monoclinic Tl2InPaCl8 in P2/m / r2SCAN+rVV10 shifted to the HSE06 gap / direct absorption edge (α = 10 μm⁻¹): 4.38 eV